AlSbO$_4$ in Cmmm; Boltzmann equation in r²SCAN; r2SCAN BTE coherent share of κ$_{lat}$ at 300 K: 0.60 %; highest-to-lowest directional ratio of lattice thermal conductivity κ$_l$ at 300 K obtained by solving the BTE with r2SCAN force constants: 2.03; lattice contribution to the thermal conductivity along the least conducting axis at 300 K, calculated by solving the BTE with the r²SCAN functional: 28.56 W/(m·K); average phonon broadening relative to mode frequency at 300 K from the BTE with the r2SCAN functional: 0.76 %; mean phonon thermal conductivity at 300 K calculated with the r2SCAN functional: 44.7 W/(m·K)
KBO$_2$ in R$\bar{3}$c; DD-RSH-CAM; computed excess of the smallest direct bandgap over the fundamental bandgap at the DD-RSH-CAM level: 0.00 eV
AgMg$_2$GaS$_4$ in Pmn2$_1$, temperature: 300; r2SCAN meta-GGA; lattice thermal conductivity along the most conductive direction at 300 K (BTE, r2SCAN): 2.89 W/(m·K); directionally averaged lattice thermal conductivity κ$_l$ at 300 K for a monoisotopic composition (Peierls–Boltzmann equation, r2SCAN): 2.77 W/(m·K); four-phonon scattering rate of heat-carrying phonons normalized to their total rate at 300 K (Boltzmann equation, r2SCAN functional): 17.5 %; r2SCAN BTE mean free path Λ$_{50}$ at 50% thermal conductivity accumulation at 300 K: 97.9 nm; lattice contribution to the thermal conductivity along a at 300 K (Boltzmann transport, r2SCAN functional): 2.89 W/(m·K); b-axis lattice thermal conductivity at 300 K from the Boltzmann transport equation with r2SCAN: 2.54 W/(m·K)
ZnGa2GeN4 in Pmn21; r²SCAN with independent particles and HSE06's gap; V$_d$: 25.9; difference in optical absorption threshold between polarizations: 0.05 eV; ion-clamped dielectric constant within the independent-particle approximation (IPA): 4.89; photovoltaic efficiency limit for an absorber thickness of 500 nm: 1.5 %; absorption coefficient at 589 nm: 0.00 per μm
Hf$_2$Ta$_2$Al$_3$ in P6/mmm; r2SCAN meta-GGA; bandwidth of hyperbolic dispersion: 0.00 eV; chroma C*: 3; color coordinate L*: 83; a* (CIE 1976 L*a*b*): -2; CIE 1976 colour parameter b*: 2; minimum plasma frequency over polarization directions: 2.77 eV
Ba$_3$(BO$_3$)As in P6$_3$/mmc; perturbation theory (r²SCAN); optical dielectric constant (AMSET input): 4.8
Cd3(TeO3)2Cl2 in C2/m; r²SCAN+D4; cell volume per atom: 18.6 Å3/atom
UHf$_3$N$_4$ in R$\bar{3}$m; r2SCAN meta-GGA; ρ: 13.98 g/cc; signed distance to the hull of all other phases (positive above): 12 meV/atom; atomisation energy per atom: 7.31 eV/atom; D(E$_F$): 0.38 per eV per atom
CdGeAsP in I2$_1$2$_1$2$_1$; r²SCAN's bands fitted to HSE06's (with spin-orbit coupling); energy gap E$_g$ of the band structure used, at the HSE06+SOC level: 1.07 eV
Ca$_3$In$_2$O$_6$ in Pmc2$_1$; r²SCAN+U; compression modulus: 125 GPa
NaCd2InTe4 in I-42m; full matrix elements in PBEsol, on HSE06's bands; full-matrix-element electron mobility: 640 cm² V⁻¹ s⁻¹
Ag2ReCl6 in R-3; HSE06 hybrid DFT (remark: without spin-orbit coupling); HSE06 conduction-band complexity factor: 1.5; effective mass m* of electrons along the axis of smallest mass from the HSE06 hybrid functional: 2.61 m_0; HSE06 electron effective mass along the heaviest direction: 3.02 m_0; minimum vertical separation between the two lowest conduction bands near the CBM (HSE06): 0.10 eV; assured electron complexity factor (HSE06): 1.1; assured DOS mass m$_d$* for electrons from HSE06: 2.56 m_0
Nb$_3$Ni(100) surface in Pm$\bar{3}$n, NM calculation; r2SCAN meta-GGA; specific surface energy: 2.57 J m-2
MgCd2ZnSe4 in I-4; r2SCAN meta-GGA; formation energy per atom: -0.96 eV/atom
Y$_2$Hf$_2$O$_7$ pyrochlore; Boltzmann equation in r²SCAN; average phonon broadening relative to mode frequency at 300 K from the BTE with the r2SCAN functional: 15.43 %
La$_4$Ge$_2$Cl$_3$ in P$\bar{3}$m1; rev-vdW-DF2; net magnetization: 0.00 μB per atom